When initially clean bixbyite Y2O3(111) with 1.5 O atoms per nm² each replaced by 2 Cl (simulation cell with a 1.94 nm² cross-section parallel to the surface) is calculated with HSE06//r2SCAN+rVV10, the highest occupied level of the slab's upper half (relative to vacuum) is -7.63 eV and the lowest unoccupied level of the slab's upper half (relative to vacuum) is -1.92 eV. When MoO2Cl2 adsorbed on a full inhibitor layer of bis(dimethylamino)dimethylsilane (bound by SiMe2(NMe2)2 + H* → SiC4H12N* + C2H7N; 2.0 per nm²), less one molecule per cell, on amorphous TiO2 with 4.1 OH per nm² (1.46 nm² cell, gas at 10 Pa) is calculated with transition-state theory on HSE06-D3(BJ)//r2SCAN+rVV10 (remark: not checked against measurements; one patch of a glass that a learned potential made; with estimated vibrations), the log10 of the equilibrium fractional coverage by the intact molecule, ignoring reactions (400 °C) is -4.3. We ran DFT (PBEsol) on nitrogen-doped HfO2, monoclinic P21/c polymorph, 9.38% anion-site substitution, 4.69% of O sites vacant as compensation (fully relaxed Hf32O55N6 supercell) and found that its mean static permittivity (at fixed strain) is 19.2, its lowest principal static permittivity (at fixed strain) is 17.0, its middle principal static permittivity (at fixed strain) is 19.8 and its highest principal static permittivity (at fixed strain) is 20.7. When dissociative ionization of gas-phase MoOBr3 by electron impact to give MoOBr2⁺ + Br + 2e⁻ is calculated with r2SCAN-D4//ωB97X-D3(BJ) (remark: not checked against measurements), the thermochemical threshold energy at 0 K is 11.74 eV. When 4H-SiC (P63mc) with Sb on 2.78% of the Si sites (1.3×10²¹ cm⁻³) (periodic array of neutral dopants, site beside 4 C (quasi-cubic), at the undoped r2SCAN lattice, site symmetry 3m) is calculated with r2SCAN meta-GGA (remark: not checked against measurements; another form is close in energy, and other methods may prefer it), the mean nearest-neighbor distance of Sb is 2.056 Å, the shortest nearest-neighbor distance of Sb is 2.054 Å, the longest nearest-neighbor distance of Sb is 2.062 Å, the displacement of Sb from the lattice site is 0.01 Å, the mean nearest-neighbor distance of the replaced atom in the undoped host is 1.885 Å and the mean linear lattice strain if the cell were freed is 0.435 %. We ran r2SCAN+rVV10 on a top Al atom (originally bonded to 3 O and 3 F) carrying 3 Cl (the surface has 3 F fewer) on surface-fluorinated α-Al2O3(0001), 15.3 F nm⁻² (simulation cell with a 1.37 nm² cross-section parallel to the surface) (remark: a state may be metastable) and found that its Bader charge of the Al atom is 2.55 e, its total Bader charge of the ligands is -2.43 e, its outward displacement of the Al atom is 0.11 Å, its length of the Al atom's shortest bond to the surface is 1.94 Å and its number of the Al atom's remaining bonds to the surface is 3. When the band of the bend of GeH bonded to Ge and two Si (4 modes per cell) on Si0.5Ge0.5(100), with OH on each dimer's Si and H on its Ge, on alternate sides of the row (cell covering 1.2 square nanometres) is calculated with r2SCAN+rVV10 (remark: not checked against measurements; this method's intensities are noisy on Si and Ge, and weak ones by twofold or more; one random arrangement of the alloy), the infrared intensity (per cell, field normal to the surface) is 3.2 km/mol. We ran HISS on self-trapped holes (a peroxide at charge +2) in amorphous In-Ga-Zn oxide (In:Ga:Zn = 3:2:1) (on atoms within a few Å of an O site at the top of the valence band, originally bonded to Ga at 1.96 Å, Zn at 1.97 Å, Zn at 2.04 Å, In at 2.32 Å) (remark: a learned potential made the glass; not checked against measurements, and a related check on crystals missed; one site in one model) and found that its transition level below conduction band (+2/0) is 1.81 eV and its transition level above valence band (+2/0) is 1.63 eV. We ran transition-state theory on r2SCAN+rVV10 with RPBE's prefactor on a single Cu adatom on Co(0001) with Cu in a quarter of its top layer (remark: not checked against measurements; the added element's arrangement is assumed) and found that its rate per path of hopping in the easiest direction (25 °C) is 4.8e+08 s⁻¹, its rate per path of hopping in the easiest direction (100 °C) is 2.5e+09 s⁻¹, its rate per path of hopping in the easiest direction (250 °C) is 1.6e+10 s⁻¹ and its rate per path of hopping in the easiest direction (400 °C) is 4.4e+10 s⁻¹. When Si-terminated fluorite-structure NiSi2(111) with 8.0 × 10¹⁴ F atoms/cm², randomly deposited and then annealed (average of 2 samples, as-cut top layer 0.78 Å above the next (Ni) layer, surface cell area 151 Å²) is calculated with PBEsol + Boltzmann transport (remark: the same calculation in r2SCAN missed its lab check on pure metals), the diffuseness 1 - p of electron scattering (share of drift momentum lost, 0 if specular) is 0.679 and the added resistivity times thickness per surface of a thick film is 19.22 μΩ cm nm. We ran r2SCAN meta-GGA on the F-H pair (F on Cu's site and interstitial H) in Cu (Fm-3m) (108-site supercell, 4.36 Å apart, sharing no host neighbours, H beside 6 Cu) (remark: not checked against measurements) and found that its binding energy (positive if they attract) is -0.014 eV. When Y-site Ru in YAl3N4 (Cm, no. 8) (alloy with ordered site occupancies) is calculated with HSE06 hybrid DFT (remark: a charge may not be stable; the carriers may be the host's own), the highest stable charge is 3 e. When 2H-phase MoSe2 (P63/mmc) with 4.17% Ta-for-Mo substitution (dopant concentration 6.7×10²⁰ cm⁻³) (layered crystal in bulk form, neutral dopant superlattice, r2SCAN+rVV10 cell parameters of the undoped host, SOC excluded) is calculated with HSE06 on r2SCAN+rVV10 geometries (remark: this method missed its lab check; the sampled k-points may miss some valleys), the optical effective mass of the holes is 0.942 m_e and the unscreened plasma energy is 0.992 eV. We ran ωB97M-V/SMD//B3LYP-D4 on the cleavage of the Si–O bond of the borosilicate glass model cluster Si(OH)3-OB(OH)3⁻ by aqueous H3PO4 (extra explicit waters: 3, etchant: 1 M, mechanism: associative) (remark: this method missed its lab check) and found that its electronic energy of the reactant complex relative to the separated reactants is -93.5 kJ/mol, its electronic energy of the first transition state relative to the separated reactants (Si-O forms) is -47.8 kJ/mol, its electronic energy of the first intermediate relative to the separated reactants (adduct) is -53.3 kJ/mol, its electronic energy of the second transition state relative to the separated reactants (H transfer) is -34.2 kJ/mol, its electronic energy of the second intermediate relative to the separated reactants (adduct) is -63.4 kJ/mol and its electronic energy of the third transition state relative to the separated reactants (Si-O breaks and H transfer) is -50.6 kJ/mol. We ran rev-vdW-DF2 on HMe-amd adsorbed on Al/Ni-terminated NiAl(110) (HMe-amd: N,N'-dimethylacetamidine) (remark: this method missed its lab check) and found that its adsorption energy (negative if bound) is -1.34 eV and its formation energy (against CH4(g), NH3(g) and H2(g)) is 3.21 eV. We ran LAK on r2SCAN geometries on an In atom (bonded to 5 O; 3.94 Å from the defect) at interstitial H (charge -1; as H on metal; nearest metals In at 1.8 Å, In at 2.0 Å, In at 2.5 Å, In at 3.3 Å and In at 3.7 Å) in In2O3 (amorphous) (remark: such values missed their lab check, which had only other elements; a learned potential made the glass; usually not the lowest form at this charge; the sign means little, as η is near 1) and found that its quadrupole coupling C_Q of ¹¹⁵In is 170 MHz. We ran CCSD(T)//ωB97X-D3(BJ) on ion-pair production in the gas phase (e + C2H2 → H⁺ + C2H⁻ + e) (parent molecule: acetylene) (remark: not checked against measurements) and found that its thermochemical threshold energy at 0 K is 16.30 eV. We ran ωB97M(2)//PBE0-D3(BJ) on the gas-phase reaction W(PF3)4 → W(PF3)3 + PF3 (remark: this method missed its lab check) and found that its bond dissociation enthalpy at 298 K is 176.6 kJ/mol. We ran r2SCAN+rVV10 on adsorbed GeH4 on clean AlN(10-10) (coverage 1.08 per nm², reacted: split into GeH3 (on N) and H (on Al), 1 Ge-H bond opened) (remark: not checked against measurements; other products may be lower) and found that its reactive adsorption energy from the gas (negative if exothermic) is -2.05 eV. We ran HSE06 on r2SCAN+rVV10 geometries on C:ZrO2 in the antipolar Pbca phase, 6.25 cation% C (unstressed, disorder represented by a single Zr30C2O64 quasirandom cell) (remark: not checked against measurements) and found that its theoretical band gap (counting any defect levels) is 5.19 eV. We ran LAK ΔSCF on r2SCAN geometries on a Ga atom (with a share of the trapped electrons; neighbours O at 1.86, 1.97, 1.99 and 1.99 Å; nearest metal In at 2.78 Å; 1.85 Å from the defect) at an O vacancy (charge 0; the missing O was bonded to 2 In and 1 Ga; nearest metals In at 1.6 Å, Ga at 1.9 Å, In at 2.0 Å, Ga at 3.2 Å and Ga at 3.2 Å) in amorphous In-Ga-Zn-O (In:Ga:Zn = 1:3:2) (remark: not checked against measurements; a learned potential made the glass) and found that its core-level Ga 2p binding-energy shift (relative to its element's mean in the defect-free film) is 0.27 eV. We ran rev-vdW-DF2 on r2SCAN+rVV10 geometries on one Bi atom on free-standing 1L 1H-MoS2 with a 21.8°-misoriented 5-7 tilt boundary with Mo-Mo bonds (remark: not checked against measurements) and found that its barrier to pass through the sheet from where it lands is 3.73 eV. When Si diffusing by the vacancy mechanism in HfN (hafnium mononitride) (Fm-3m, no. 225) (replacing nitrogen, with a nitrogen-site vacancy as its partner) is calculated with PBEsol on r2SCAN geometries (remark: not checked against measurements), the solute-vacancy binding energy (positive if they attract) is 0.23 eV. When Cu in an interstitial position in wurtzite indium(III) nitride (at Δμ(Cu) = -0.23 eV vs. the element) is calculated with r2SCAN with HSE06 band edges + a hydrogenic model with r2SCAN's band mass (remark: an unsure finite-size correction; a lower state may be missing; not checked against measurements), the formation energy with Fermi level at valence band top (charge 0) is 1.88 eV.